Relaxed structures from a DFT study of the reaction O-Ni(acac)* + H2O → O-Ni(OH)* + Hacac (co-reactant's ligand exchange; following O-H* + Ni(acac)2 → O-Ni(acac)* + Hacac; the grafted Ni is bonded to one O and one OH of the surface) on α-cristobalite SiO2(101) with 4.9 single silanols per nm²

They can include metastable forms and reference structures, such as a clean host or a free molecule. Learned potentials proposed many of the starting structures, and made any amorphous part.

A slab (H16NiO65Si32, net moment 2 μB), relaxed in r2SCAN+rVV10 with the first 40 atoms held:
114
Lattice="12.8567 0 0 -2.0524 12.6918 0 0 0 27.5" pbc="T T F"
H 7.08 2.814 6
H 3.353 5.987 6
H -0.375 9.16 6
H 8.755 12.333 6
H 1.73 0.184 6.474
H 10.859 3.357 6.474
H 7.132 6.53 6.474
H 3.405 9.703 6.474
O 5.86 1.102 7.332
O 2.133 4.275 7.332
O 11.262 7.448 7.332
O 7.535 10.621 7.332
Si 6.589 2.542 7.355
Si 2.862 5.715 7.355
Si -0.866 8.888 7.355
Si 8.264 12.061 7.355
Si 2.254 0.294 7.843
O 9.266 0.518 7.774
Si 11.383 3.467 7.843
O 5.539 3.691 7.774
Si 7.656 6.64 7.843
O 1.812 6.864 7.774
Si 3.929 9.813 7.843
O 10.942 10.037 7.774
O 0 2.816 7.898
O 9.129 5.989 7.898
O 5.402 9.162 7.898
O 1.675 12.335 7.898
Si 5.232 0.017 8.345
O 2.383 1.84 8.29
Si 1.505 3.19 8.345
O 11.512 5.013 8.29
Si 10.634 6.363 8.345
O 7.785 8.186 8.29
Si 6.907 9.536 8.345
O 4.058 11.358 8.29
O 7.806 2.577 8.414
O 4.078 5.75 8.414
O 0.351 8.923 8.414
O 9.48 12.096 8.414
Si 9.107 1.721 8.849
O 10.408 2.676 8.865
Si 5.377 4.892 8.855
O 6.679 5.848 8.863
Si 1.648 8.064 8.853
O 2.954 9.017 8.864
Si 10.781 11.238 8.855
O -0.775 12.196 8.863
O 5.257 0.657 9.821
O 1.534 3.838 9.821
O 10.656 7.01 9.821
O 6.903 10.167 9.835
O 1.43 7.487 10.344
O 8.927 1.149 10.352
O 5.193 4.311 10.353
O 10.597 10.67 10.356
O 0.089 2.17 11.232
O 9.172 5.371 11.231
O 1.751 11.681 11.248
Si 4.571 0.408 11.254
Si 0.864 3.593 11.262
Si 9.978 6.776 11.26
O 5.471 8.526 11.304
Si 6.261 9.936 11.295
O 3.556 1.621 11.576
O -0.162 4.793 11.595
O 8.976 7.995 11.595
O 5.255 11.157 11.653
Si 9.424 1.389 11.874
Si 5.659 4.521 11.892
Si 1.919 7.693 11.875
Si 11.089 10.874 11.89
O 10.884 0.768 12.138
O 7.136 3.918 12.144
O 3.386 7.054 12.074
O -0.303 10.259 12.132
O 9.532 2.956 12.236
O 5.768 6.085 12.266
O 2.055 9.251 12.258
O -1.653 12.444 12.262
O 5.746 0.46 12.373
Si 12.435 1.133 12.374
O 2.021 3.611 12.394
Si 8.678 4.321 12.37
O 11.136 6.776 12.39
Si 4.914 7.451 12.393
O 7.435 9.974 12.407
Si 1.245 10.65 12.415
Si 3.336 2.731 12.737
Si -0.398 5.914 12.743
Si 5.036 12.341 12.725
O 8.367 0.617 12.835
O 4.612 3.721 12.834
O 0.871 6.91 12.834
Si 8.758 9.106 12.757
O 10.026 10.105 12.84
O -0.196 1.823 13.835
O 8.913 4.996 13.835
O 1.536 11.31 13.845
O 5.018 8.079 13.883
O 2.995 1.973 14.14
H 3.31 1.065 14.23
H 0.709 1.784 14.174
H 9.821 4.961 14.165
O -0.753 5.186 14.157
O 8.434 8.384 14.176
O 4.689 11.728 14.217
H -0.376 4.314 14.315
H 8.766 7.49 14.311
H 5.89 8.156 14.284
H 5.344 11.325 14.801
Ni 2.915 11.009 14.974
O 3.957 10.448 16.289
H 3.552 9.95 17.003

A slab (H16NiO65Si32, net moment 2 μB), relaxed in r2SCAN+rVV10 with the first 40 atoms held:
114
Lattice="12.8567 0 0 -2.0524 12.6918 0 0 0 27.5" pbc="T T F"
H 7.08 2.814 6
H 3.353 5.987 6
H -0.375 9.16 6
H 8.755 12.333 6
H 1.73 0.184 6.474
H 10.859 3.357 6.474
H 7.132 6.53 6.474
H 3.405 9.703 6.474
O 5.86 1.102 7.332
O 2.133 4.275 7.332
O 11.262 7.448 7.332
O 7.535 10.621 7.332
Si 6.589 2.542 7.355
Si 2.862 5.715 7.355
Si -0.866 8.888 7.355
Si 8.264 12.061 7.355
Si 2.254 0.294 7.843
O 9.266 0.518 7.774
Si 11.383 3.467 7.843
O 5.539 3.691 7.774
Si 7.656 6.64 7.843
O 1.812 6.864 7.774
Si 3.929 9.813 7.843
O 10.942 10.037 7.774
O 0 2.816 7.898
O 9.129 5.989 7.898
O 5.402 9.162 7.898
O 1.675 12.335 7.898
Si 5.232 0.017 8.345
O 2.383 1.84 8.29
Si 1.505 3.19 8.345
O 11.512 5.013 8.29
Si 10.634 6.363 8.345
O 7.785 8.186 8.29
Si 6.907 9.536 8.345
O 4.058 11.358 8.29
O 7.806 2.577 8.414
O 4.078 5.75 8.414
O 0.351 8.923 8.414
O 9.48 12.096 8.414
Si 9.104 1.719 8.849
Si 5.379 4.893 8.849
O 10.409 2.672 8.864
O 6.681 5.848 8.865
Si 1.648 8.065 8.86
O 2.955 9.016 8.864
Si 10.776 11.24 8.854
O -0.772 12.188 8.865
O 5.262 0.639 9.835
O 1.558 3.81 9.832
O 10.679 7.002 9.824
O 6.921 10.164 9.831
O 8.884 1.149 10.34
O 5.198 4.311 10.347
O 1.445 7.506 10.364
O 10.534 10.706 10.359
O 0.147 2.079 11.218
O 9.25 5.296 11.206
O 1.836 11.585 11.237
Si 4.65 0.316 11.29
Si 0.895 3.511 11.266
Si 10.026 6.717 11.265
O 5.51 8.483 11.27
Si 6.289 9.904 11.29
O -0.141 4.694 11.611
O 9.001 7.907 11.625
O 3.595 1.494 11.672
O 5.275 11.102 11.66
Si 9.424 1.331 11.855
Si 5.709 4.512 11.869
Si 1.93 7.66 11.905
Si 11.067 10.841 11.881
O 10.893 0.684 11.995
O -0.316 10.206 11.979
O 7.181 3.898 12.097
O 3.413 7.05 12.084
O 9.569 2.892 12.254
Si 8.729 4.266 12.349
O 5.795 6.066 12.279
O 5.806 0.37 12.412
Si 12.41 1.087 12.366
O 2.07 3.527 12.391
O 11.188 6.704 12.391
Si 4.947 7.441 12.383
O 2.019 9.203 12.37
O 7.473 9.91 12.389
Si 1.204 10.601 12.378
O -1.664 12.387 12.372
Si 3.413 2.699 12.714
O 8.402 0.569 12.838
O 4.671 3.692 12.812
Si -0.363 5.821 12.755
O 0.913 6.808 12.839
Si 8.777 9.037 12.766
O 10.057 10.025 12.847
Si 5.098 12.241 12.807
O 12.539 1.876 13.774
O 8.933 4.967 13.809
O 1.317 11.332 13.799
O 5.074 8.092 13.864
O 3.199 1.955 14.191
H -0.493 4.118 14.186
H 9.829 4.922 14.168
O -0.693 5.064 14.16
H 5.963 8.252 14.202
O 8.448 8.322 14.189
H 8.71 7.4 14.287
O 4.99 11.604 14.287
H 4.377 10.874 14.412
H 0.224 1.466 14.502
Ni 2.64 0.021 14.639
H 2.715 2.454 14.862
O 1.3 0.817 15.562
H 0.828 0.258 16.186

A slab (H16NiO65Si32, net moment 2 μB), relaxed in r2SCAN+rVV10 with the first 40 atoms held:
114
Lattice="12.8567 0 0 -2.0524 12.6918 0 0 0 27.5" pbc="T T F"
H 7.08 2.814 6
H 3.353 5.987 6
H -0.375 9.16 6
H 8.755 12.333 6
H 1.73 0.184 6.474
H 10.859 3.357 6.474
H 7.132 6.53 6.474
H 3.405 9.703 6.474
O 5.86 1.102 7.332
O 2.133 4.275 7.332
O 11.262 7.448 7.332
O 7.535 10.621 7.332
Si 6.589 2.542 7.355
Si 2.862 5.715 7.355
Si -0.866 8.888 7.355
Si 8.264 12.061 7.355
Si 2.254 0.294 7.843
O 9.266 0.518 7.774
Si 11.383 3.467 7.843
O 5.539 3.691 7.774
Si 7.656 6.64 7.843
O 1.812 6.864 7.774
Si 3.929 9.813 7.843
O 10.942 10.037 7.774
O 0 2.816 7.898
O 9.129 5.989 7.898
O 5.402 9.162 7.898
O 1.675 12.335 7.898
Si 5.232 0.017 8.345
O 2.383 1.84 8.29
Si 1.505 3.19 8.345
O 11.512 5.013 8.29
Si 10.634 6.363 8.345
O 7.785 8.186 8.29
Si 6.907 9.536 8.345
O 4.058 11.358 8.29
O 7.806 2.577 8.414
O 4.078 5.75 8.414
O 0.351 8.923 8.414
O 9.48 12.096 8.414
Si 9.11 1.722 8.847
O 10.407 2.679 8.865
Si 5.377 4.895 8.858
O 6.681 5.847 8.863
Si 1.648 8.062 8.852
O 2.952 9.019 8.862
Si 10.779 11.235 8.856
O -0.777 12.195 8.861
O 1.502 3.854 9.806
O 10.644 7.009 9.822
O 6.954 10.18 9.819
O 5.231 0.635 9.857
O 8.94 1.141 10.348
O 1.452 7.448 10.329
O 10.579 10.653 10.347
O 5.193 4.346 10.369
O 0.064 2.191 11.245
Si 0.827 3.622 11.247
O 9.166 5.372 11.244
O 5.455 8.506 11.191
Si 6.259 9.905 11.235
O 1.645 11.709 11.243
Si 4.495 0.408 11.28
Si 9.963 6.784 11.261
O 5.224 11.123 11.53
O -0.209 4.819 11.574
O 8.949 7.999 11.587
O 3.578 1.66 11.698
Si 9.41 1.383 11.879
Si 5.647 4.564 11.913
Si 1.909 7.707 11.863
Si 11.06 10.866 11.885
O 3.385 7.097 12.125
O -0.352 10.218 12.139
O 10.867 0.785 12.191
O 9.483 2.945 12.249
O 7.116 3.951 12.172
O 2.033 9.274 12.17
O -1.678 12.441 12.222
O 2.008 3.693 12.337
O 5.769 6.131 12.298
Si 12.435 1.139 12.391
Si 8.666 4.331 12.388
O 11.114 6.802 12.397
Si 4.919 7.5 12.359
O 7.377 9.955 12.397
Si 1.193 10.645 12.428
O 5.668 0.327 12.469
Si -0.416 5.937 12.733
Si 8.719 9.109 12.747
Si 5.046 12.241 12.656
O 8.308 0.586 12.786
Si 3.292 2.829 12.809
O 0.86 6.924 12.818
O 9.97 10.123 12.831
O 4.597 3.79 12.863
O -0.147 1.804 13.847
O 5.135 8.275 13.787
O 8.921 4.997 13.851
O 1.49 11.25 13.852
H 0.783 1.838 14.131
O -0.771 5.215 14.149
O 4.725 11.52 14.119
O 2.832 2.251 14.23
H 9.834 4.963 14.171
H 6.023 8.197 14.164
O 8.362 8.385 14.159
H 4.819 10.555 14.188
H -0.313 4.397 14.37
H 8.774 7.537 14.352
Ni 2.868 12.382 14.449
H 3.378 1.679 14.857
O 4.101 0.634 15.768
H 3.345 0.138 16.102

A slab (C5H24NiO67Si32), relaxed in r2SCAN+rVV10 with the first 40 atoms held:
129
Lattice="12.8567 0 0 -2.0524 12.6918 0 0 0 27.5" pbc="T T F"
H 7.08 2.814 6
H 3.353 5.987 6
H -0.375 9.16 6
H 8.755 12.333 6
H 1.73 0.184 6.474
H 10.859 3.357 6.474
H 7.132 6.53 6.474
H 3.405 9.703 6.474
O 5.86 1.102 7.332
O 2.133 4.275 7.332
O 11.262 7.448 7.332
O 7.535 10.621 7.332
Si 6.589 2.542 7.355
Si 2.862 5.715 7.355
Si -0.866 8.888 7.355
Si 8.264 12.061 7.355
Si 2.254 0.294 7.843
O 9.266 0.518 7.774
Si 11.383 3.467 7.843
O 5.539 3.691 7.774
Si 7.656 6.64 7.843
O 1.812 6.864 7.774
Si 3.929 9.813 7.843
O 10.942 10.037 7.774
O 0 2.816 7.898
O 9.129 5.989 7.898
O 5.402 9.162 7.898
O 1.675 12.335 7.898
Si 5.232 0.017 8.345
O 2.383 1.84 8.29
Si 1.505 3.19 8.345
O 11.512 5.013 8.29
Si 10.634 6.363 8.345
O 7.785 8.186 8.29
Si 6.907 9.536 8.345
O 4.058 11.358 8.29
O 7.806 2.577 8.414
O 4.078 5.75 8.414
O 0.351 8.923 8.414
O 9.48 12.096 8.414
Si 9.107 1.721 8.848
O 10.408 2.678 8.864
Si 5.376 4.89 8.859
O 6.679 5.848 8.864
Si 1.647 8.067 8.852
O 2.958 9.012 8.865
Si 10.778 11.237 8.851
O -0.776 12.193 8.864
O 5.298 0.665 9.815
O 1.537 3.828 9.827
O 10.661 7.004 9.825
O 6.9 10.143 9.844
O 10.552 10.66 10.339
O 8.94 1.148 10.351
O 5.188 4.323 10.363
O 1.415 7.509 10.35
Si 4.608 0.387 11.243
O 0.093 2.159 11.24
O 9.17 5.351 11.214
O 1.795 11.659 11.179
Si 0.887 3.571 11.276
Si 9.979 6.753 11.258
Si 6.275 9.931 11.314
O 5.494 8.512 11.37
O 3.579 1.594 11.542
O -0.125 4.781 11.624
O 8.967 7.961 11.604
O 5.27 11.149 11.657
Si 9.434 1.386 11.873
Si 5.643 4.498 11.91
Si 1.897 7.728 11.88
Si -1.754 10.846 11.853
O -0.285 10.222 11.99
O 10.892 0.762 12.148
O 7.131 3.918 12.149
O 3.357 7.06 12.072
O 9.539 2.954 12.239
O -1.651 12.412 12.239
O 5.726 6.061 12.322
O 2.063 9.276 12.289
O 5.764 0.427 12.38
Si 12.451 1.105 12.372
O 2.042 3.558 12.409
Si 8.676 4.313 12.362
O 11.126 6.736 12.399
Si 4.881 7.432 12.413
O 7.465 9.974 12.412
Si 1.232 10.686 12.369
Si 3.351 2.657 12.742
O 8.379 0.624 12.835
O 4.615 3.669 12.846
Si -0.385 5.911 12.755
O 0.853 6.944 12.845
Si 8.778 9.089 12.751
O 10.067 10.058 12.825
Si 5.056 12.323 12.752
O -0.165 1.766 13.845
O 8.915 5 13.825
O 1.434 11.457 13.753
O 4.922 8.044 13.93
H 3.255 0.896 14.122
O 3.027 1.843 14.111
H 9.827 4.972 14.144
H 0.74 1.684 14.18
O -0.706 5.184 14.183
O 8.459 8.381 14.186
O 4.845 11.671 14.24
H -0.355 4.294 14.299
H 8.772 7.476 14.299
H 5.797 8.193 14.307
H 3.489 10.578 14.765
H 5.595 11.714 14.838
H 3.285 9.049 14.891
H 9.888 11.646 14.897
Ni 1.086 10.254 15.125
O 2.967 9.897 15.237
O -0.619 10.856 15.163
C -1.579 10.291 15.791
C 9.992 11.063 15.81
H 9.14 10.397 15.931
O 0.866 8.854 16.258
C 11.378 9.076 16.467
H -0.056 6.312 16.611
C -0.267 8.414 16.656
H 10.017 11.76 16.653
H 10.481 8.651 16.896
C -0.218 7.093 17.359
H 11.714 6.882 17.89
H 0.626 7.071 18.049

A slab (C5H24NiO67Si32), relaxed in r2SCAN+rVV10 with the first 40 atoms held:
129
Lattice="12.8567 0 0 -2.0524 12.6918 0 0 0 27.5" pbc="T T F"
H 7.08 2.814 6
H 3.353 5.987 6
H -0.375 9.16 6
H 8.755 12.333 6
H 1.73 0.184 6.474
H 10.859 3.357 6.474
H 7.132 6.53 6.474
H 3.405 9.703 6.474
O 5.86 1.102 7.332
O 2.133 4.275 7.332
O 11.262 7.448 7.332
O 7.535 10.621 7.332
Si 6.589 2.542 7.355
Si 2.862 5.715 7.355
Si -0.866 8.888 7.355
Si 8.264 12.061 7.355
Si 2.254 0.294 7.843
O 9.266 0.518 7.774
Si 11.383 3.467 7.843
O 5.539 3.691 7.774
Si 7.656 6.64 7.843
O 1.812 6.864 7.774
Si 3.929 9.813 7.843
O 10.942 10.037 7.774
O 0 2.816 7.898
O 9.129 5.989 7.898
O 5.402 9.162 7.898
O 1.675 12.335 7.898
Si 5.232 0.017 8.345
O 2.383 1.84 8.29
Si 1.505 3.19 8.345
O 11.512 5.013 8.29
Si 10.634 6.363 8.345
O 7.785 8.186 8.29
Si 6.907 9.536 8.345
O 4.058 11.358 8.29
O 7.806 2.577 8.414
O 4.078 5.75 8.414
O 0.351 8.923 8.414
O 9.48 12.096 8.414
Si 9.105 1.721 8.849
O 10.408 2.674 8.865
Si 5.376 4.892 8.858
O 6.681 5.845 8.865
Si 1.65 8.071 8.867
O 2.961 9.013 8.862
Si 10.774 11.237 8.853
O -0.776 12.188 8.866
O 5.311 0.639 9.823
O 1.543 3.8 9.84
O 10.665 6.996 9.826
O 6.923 10.166 9.829
O 8.9 1.158 10.349
O 10.509 10.68 10.345
O 5.175 4.338 10.366
O 1.448 7.577 10.396
Si 4.595 0.345 11.233
O 0.053 2.131 11.233
O 9.184 5.312 11.203
O 5.497 8.463 11.243
O 1.766 11.623 11.156
Si 0.877 3.528 11.279
Si 9.98 6.723 11.253
Si 6.264 9.891 11.269
O 3.573 1.571 11.495
O -0.112 4.759 11.618
O 8.96 7.925 11.593
O 5.231 11.082 11.624
Si 9.369 1.36 11.883
Si 5.617 4.51 11.916
Si 11.033 10.844 11.869
Si 1.881 7.785 11.951
O -0.35 10.23 11.986
O 10.833 0.739 12.123
O 7.107 3.939 12.154
O 3.357 7.171 12.18
O 9.481 2.921 12.288
O -1.716 12.402 12.298
O 5.736 0.377 12.39
Si 12.38 1.098 12.372
O 2.018 3.473 12.429
Si 8.657 4.306 12.366
O 5.68 6.064 12.355
O 11.129 6.708 12.391
Si 4.913 7.484 12.408
O 1.975 9.323 12.434
O 7.426 9.921 12.392
Si 1.145 10.728 12.388
Si 3.362 2.61 12.717
Si 8.738 9.044 12.745
Si 5.023 12.235 12.736
O 8.315 0.571 12.819
O 4.595 3.653 12.838
Si -0.382 5.881 12.752
O 10.013 10.032 12.838
O 0.842 6.927 12.859
O 1.252 11.675 13.672
O -0.276 1.809 13.831
O 8.896 5.035 13.811
O 5.152 8.227 13.845
H 3.081 0.739 13.85
O 3.166 1.706 14.065
H 9.801 4.983 14.149
H -0.42 4.213 14.239
O -0.711 5.13 14.165
H 8.647 7.362 14.214
H 6.06 8.212 14.175
O 8.399 8.294 14.153
H 4.81 10.576 14.228
O 4.831 11.542 14.209
H 0.581 1.666 14.251
H 11.402 8.278 14.484
H 4.494 0.662 15.162
O 0.206 9.889 15.152
H 3.547 12.251 15.176
Ni 1.451 11.158 15.435
C -1.302 8.141 15.551
O 2.744 12.568 15.651
H -1.049 7.102 15.764
C -0.218 9.057 16.025
H 10.622 8.375 16.071
O 1.789 10.765 17.167
C 0.247 8.98 17.337
C 1.227 9.832 17.837
H -0.175 8.228 17.988
H 2.781 9.511 19.251
C 1.707 9.708 19.251
H 1.193 8.913 19.785
H 1.555 10.656 19.769

A slab (C5H24NiO67Si32), relaxed in r2SCAN+rVV10 with the first 40 atoms held:
129
Lattice="12.8567 0 0 -2.0524 12.6918 0 0 0 27.5" pbc="T T F"
H 7.08 2.814 6
H 3.353 5.987 6
H -0.375 9.16 6
H 8.755 12.333 6
H 1.73 0.184 6.474
H 10.859 3.357 6.474
H 7.132 6.53 6.474
H 3.405 9.703 6.474
O 5.86 1.102 7.332
O 2.133 4.275 7.332
O 11.262 7.448 7.332
O 7.535 10.621 7.332
Si 6.589 2.542 7.355
Si 2.862 5.715 7.355
Si -0.866 8.888 7.355
Si 8.264 12.061 7.355
Si 2.254 0.294 7.843
O 9.266 0.518 7.774
Si 11.383 3.467 7.843
O 5.539 3.691 7.774
Si 7.656 6.64 7.843
O 1.812 6.864 7.774
Si 3.929 9.813 7.843
O 10.942 10.037 7.774
O 0 2.816 7.898
O 9.129 5.989 7.898
O 5.402 9.162 7.898
O 1.675 12.335 7.898
Si 5.232 0.017 8.345
O 2.383 1.84 8.29
Si 1.505 3.19 8.345
O 11.512 5.013 8.29
Si 10.634 6.363 8.345
O 7.785 8.186 8.29
Si 6.907 9.536 8.345
O 4.058 11.358 8.29
O 7.806 2.577 8.414
O 4.078 5.75 8.414
O 0.351 8.923 8.414
O 9.48 12.096 8.414
Si 9.11 1.723 8.845
Si 1.648 8.068 8.848
O 10.408 2.681 8.862
Si 5.377 4.891 8.857
O 6.678 5.848 8.864
O 2.957 9.013 8.867
Si 10.776 11.237 8.854
O -0.774 12.188 8.864
O 5.26 0.607 9.85
O 1.545 3.856 9.808
O 10.669 7.012 9.82
O 6.912 10.143 9.839
O 8.953 1.151 10.343
O 1.421 7.507 10.348
O 10.539 10.673 10.347
O 5.191 4.327 10.363
O 0.157 2.12 11.192
Si 0.889 3.562 11.244
O 9.15 5.383 11.204
Si 4.629 0.356 11.318
Si 9.983 6.771 11.253
Si 6.279 9.953 11.308
O 1.812 11.622 11.329
O 5.471 8.544 11.364
O 3.608 1.573 11.63
O -0.176 4.728 11.586
O 8.993 7.992 11.598
O 5.301 11.194 11.628
Si 9.458 1.414 11.858
Si 5.658 4.517 11.904
Si 1.887 7.653 11.882
Si 11.075 10.851 11.866
O -0.317 10.206 11.996
O 10.921 0.797 12.123
O 3.37 7.053 12.089
O 9.568 2.989 12.198
O 7.14 3.926 12.151
Si 8.687 4.33 12.349
O 5.746 6.083 12.304
O -1.64 12.41 12.267
O 5.794 0.406 12.446
Si 12.479 1.117 12.357
O 2.057 3.603 12.358
O 11.137 6.725 12.388
Si 4.896 7.45 12.411
O 1.989 9.189 12.395
O 7.459 9.968 12.409
Si 1.178 10.631 12.461
Si -0.413 5.84 12.737
O 8.401 0.683 12.821
Si 3.346 2.707 12.755
O 0.866 6.828 12.831
Si 8.771 9.095 12.766
Si 5.127 12.325 12.785
O 4.631 3.698 12.854
O 10.047 10.082 12.853
O -0.124 1.84 13.799
O 8.924 5.007 13.816
O 4.952 8.063 13.932
O 1.269 11.239 13.918
H 0.79 1.789 14.122
H 9.836 4.97 14.139
O -0.761 5.097 14.145
H 2.183 9.011 14.141
O 2.925 2.027 14.165
H -0.446 4.189 14.244
H 5.825 8.339 14.241
O 8.441 8.353 14.175
H 8.722 7.436 14.266
O 5.143 11.664 14.261
H 3.422 1.255 14.505
H 4.335 11.208 14.546
H 3.333 8.806 15.147
O 2.427 9.153 15.08
H 5.638 2.548 15.152
Ni 2.403 11.041 15.344
O 4.497 0.172 15.529
C 5.297 2.297 16.16
C 5.288 0.81 16.32
H 4.288 2.699 16.257
O 3.522 10.669 16.726
H 5.955 2.768 16.886
C 6.116 0.211 17.263
C 4.171 11.525 17.421
H 6.733 0.848 17.878
H 5.955 10.489 17.888
C 5.113 10.936 18.422
H 4.616 10.139 18.974
H 5.493 11.687 19.111

A slab (C5H24NiO67Si32, net moment 2 μB), relaxed in r2SCAN+rVV10 with the first 40 atoms held:
129
Lattice="12.8567 0 0 -2.0524 12.6918 0 0 0 27.5" pbc="T T F"
H 7.08 2.814 6
H 3.353 5.987 6
H -0.375 9.16 6
H 8.755 12.333 6
H 1.73 0.184 6.474
H 10.859 3.357 6.474
H 7.132 6.53 6.474
H 3.405 9.703 6.474
O 5.86 1.102 7.332
O 2.133 4.275 7.332
O 11.262 7.448 7.332
O 7.535 10.621 7.332
Si 6.589 2.542 7.355
Si 2.862 5.715 7.355
Si -0.866 8.888 7.355
Si 8.264 12.061 7.355
Si 2.254 0.294 7.843
O 9.266 0.518 7.774
Si 11.383 3.467 7.843
O 5.539 3.691 7.774
Si 7.656 6.64 7.843
O 1.812 6.864 7.774
Si 3.929 9.813 7.843
O 10.942 10.037 7.774
O 0 2.816 7.898
O 9.129 5.989 7.898
O 5.402 9.162 7.898
O 1.675 12.335 7.898
Si 5.232 0.017 8.345
O 2.383 1.84 8.29
Si 1.505 3.19 8.345
O 11.512 5.013 8.29
Si 10.634 6.363 8.345
O 7.785 8.186 8.29
Si 6.907 9.536 8.345
O 4.058 11.358 8.29
O 7.806 2.577 8.414
O 4.078 5.75 8.414
O 0.351 8.923 8.414
O 9.48 12.096 8.414
Si 9.108 1.721 8.849
O 10.406 2.679 8.864
Si 5.378 4.89 8.85
O 6.677 5.85 8.864
Si 1.651 8.067 8.853
O 2.957 9.018 8.864
Si 10.78 11.237 8.856
O -0.777 12.195 8.862
O 5.23 0.656 9.826
O 1.526 3.854 9.811
O 10.65 7.009 9.823
O 6.909 10.172 9.83
O 5.197 4.29 10.34
O 8.946 1.143 10.352
O 1.47 7.499 10.356
O 10.581 10.66 10.35
O 0.075 2.193 11.227
Si 0.851 3.614 11.249
O 9.14 5.403 11.248
Si 4.549 0.425 11.274
Si 9.966 6.796 11.263
O 5.443 8.57 11.312
Si 6.248 9.975 11.283
O 1.743 11.692 11.274
O 3.553 1.653 11.604
O -0.181 4.817 11.568
O 8.973 8.027 11.59
O 5.254 11.207 11.61
Si 9.437 1.405 11.873
Si 5.656 4.519 11.874
Si 1.911 7.716 11.896
Si 11.088 10.881 11.878
O -0.313 10.254 12.112
O 10.892 0.793 12.173
O 9.536 2.978 12.205
O 7.128 3.92 12.163
O 5.774 6.098 12.194
O 3.387 7.111 12.184
O -1.653 12.453 12.223
O 2.023 9.266 12.321
O 5.748 0.487 12.372
Si 12.454 1.146 12.377
O 2.009 3.653 12.372
Si 8.671 4.33 12.373
O 11.118 6.787 12.399
Si 4.942 7.462 12.386
O 7.417 10.006 12.401
Si 1.215 10.699 12.474
Si -0.412 5.919 12.733
Si 8.744 9.144 12.741
Si 5.036 12.371 12.707
O 8.37 0.647 12.835
Si 3.312 2.77 12.761
O 4.602 3.76 12.835
O 0.859 6.913 12.833
O 10.016 10.13 12.843
O -0.129 1.818 13.835
O 8.912 4.97 13.853
O 5.2 8.038 13.899
O 1.474 11.327 13.89
H 0.79 1.769 14.146
O -0.762 5.175 14.14
O 2.932 2.102 14.177
H 9.829 4.948 14.162
H 6.129 8.119 14.162
O 8.365 8.42 14.155
H 2.486 9.154 14.236
O 4.759 11.69 14.186
H -0.355 4.315 14.3
H 8.825 7.603 14.377
H 3.57 1.481 14.616
H 5.499 11.521 14.776
H 3.857 8.923 14.88
O 2.988 9.33 15.046
H 5.62 3.143 15.177
Ni 2.917 11.388 15.163
O 4.739 0.643 15.478
C 5.325 2.822 16.18
C 5.459 1.332 16.283
H 4.28 3.111 16.302
O 3.975 11.172 16.792
H 5.936 3.339 16.916
C 6.334 0.793 17.229
C 4.483 12.117 17.47
H 6.863 1.491 17.861
H 6.116 10.997 18.26
C 5.357 11.694 18.617
H 5.834 12.536 19.113
H 4.745 11.151 19.341
